According to r2SCAN, 4H-SiC:In (P63mc, [In] = 3.0×10²¹ cm⁻³, 6.25% of C sites) (periodic array of neutral dopants, site beside 4 Si (hexagonal), at the undoped r2SCAN lattice, site symmetry 3m, no spin-orbit coupling) (remark: not checked against measurements; another form is close in energy, and other methods may prefer it) has a theoretical mean energy of the In p level in the gap (above the valence band edge) of 1.96 eV, a theoretical bottom of the In p level in the gap (above the valence band edge) of 1.31 eV, a theoretical top of the In p level in the gap (above the valence band edge) of 2.57 eV, an occupancy f of the In-p gap level of 83 % and a share on In of the In p level in the gap of 33 %.